Calculated properties

Crystal & System & Functional & Remark & A$_{iso}$(¹³⁹La) [MHz] & Anisotropic ¹³⁹La hyperfine coupling constant b (A∥ = a + 2b) [MHz] \\
\hline
A-type lanthanum oxide & substitutional germanium impurity at the lanthanum site complexed with a substitutional nitrogen impurity at the oxygen site, charge +3, spin 1/2, on the O site with 4 La at a mean 2.39 Å, about C1 symmetry, nucleus: La with 7 O at 2.30 to 2.82 Å, 3.64 Å from the atom with the most spin & DD-PBE0 on HSE06 geometries & the isotropic part lacks core polarization & 7.24 & 3.83 \\